Q: What does PBE give for LaAsP2 in C2/m (-3% biaxial strain in the (010) plane)?
A: The mean atomic volume is 21.2 Å3/atom.

Task: estimate the r2SCAN result for Ge4O16Si2SnZr in Cm (-0.8% uniaxial strain along [001]).
Answer: mean atomic volume 9.7 Å3/atom

Task: estimate the PBE result for ordered Ge1.5Si1.5N4 in Pm (+1% uniaxial strain along [100]).
Answer: mean atomic volume 11.7 Å3/atom

Q: What does PBEsol give for SnGeSSe in P3m1?
A: The mean atomic volume is 23.8 Å3/atom.